Simulation summary

Formula	Symmetry	Case	Functional	Remark	Result
silicon(IV) oxide (SiO2)	P1, #1	Cd_Si center (site 2 of 4), 1 of 8 replaced	r2SCAN+SOC	-	net spin moment of the cell 1.999 μB; largest spin moment on one atom 0.633 μB; largest orbital moment on one atom, in size 0.010 μB
Ti2CuAl4 (11-20) surface	R3m, #160	slab thickness = 4.2 Å	HSE12	doubtful: it includes the strain energy of another functional's geometry	surface energy 1.4 J/m²
Mo5Cr3N8	P3m1, #156	-	GGA-PBEsol	-	bulk modulus 377 GPa
CaPdCuZn (11-20) surface	R3m, #160	slab thickness = 6.4 Å	vdW-DF-C09	-	work function 3.5 eV